With r2SCAN+rVV10, we obtain for amorphous Ge38In16Se46 (remark: a learned potential made the glass) a density ρ of 5.178 g cm⁻³, an elastic modulus of 36.1 GPa, an average CN of 3.28, a bond length averaged over all bonds of 2.582 angstrom and an energy of formation from the elements of -0.226 eV per atom.
Calculations on amorphous Mg0.35Si0.3B0.27Al0.08O1.48 with r2SCAN meta-GGA (remark: a learned potential made the glass) yield an εs of 6.25.